First-principles data

## diffusion of the Ti vacancy along the coincidence interface of C54 TiSi2(001) with Si-terminated 3C-SiC(111), matched at 3:7 surface cells, rotated by 10.7°, SiC strained by 1.6% and 1%, with a the shortest axis and c the longest
PBEsol results
remark: the same calculation in r2SCAN missed its lab check; an idealized interface
segregation energy relative to the same defect in bulk TiSi2 (negative = favourable): -1.97 eV